Calculated properties

DFT-r2SCAN predicts that an H atom (of a hydroxyl; nearest O at 1.002 and 1.51 Å; its O has In at 2.13 Å (which has 6 O), Zn at 2.29 Å (5 O), In at 2.35 Å (6 O)) at interstitial H (charge -1; as a hydroxyl; nearest metals Ga at 2.4 Å, Zn at 2.6 Å, Ga at 2.6 Å, In at 2.7 Å and In at 2.9 Å) in a-InGaZnO₄ obtained at a quenching rate of 3 K ps⁻¹ (remark: such values missed their lab check, which had only other elements; a learned potential made the glass; metals trap two of the electrons, and in HSE06 such forms are almost never as stable as charge +1; includes a lasting rearrangement of the glass) has a quadrupole coupling C_Q of ²H of 0.179 MHz and a field-gradient asymmetry η of 0.05.